compound; system; theory; result
gaseous TiCl3(OiPr); name: trichloro(isopropoxo)titanium; ωB97X-D3(BJ); "Hirshfeld partial charge on titanium 0.47 e; Hirshfeld atomic charge of each Cl -0.16 e; Hirshfeld charge of the isopropoxy group 0.00 e"
gaseous TiMe⁺; triplet, cation of: methyltitanium; ωB97X-D3(BJ); "Hirshfeld partial charge on titanium 1.08 e; Hirshfeld charge of the methyl ligand -0.08 e; Hirshfeld spin density on Ti 2.00; Hirshfeld spin population on the methyl ligand 0.01"
gaseous Ti(vinyl)Cl3; name: trichloro(vinyl)titanium; ωB97X-D3(BJ); "Hirshfeld partial charge on titanium 0.45 e; Hirshfeld charge of the vinyl ligand -0.06 e; Hirshfeld atomic charge of each Cl -0.13 e"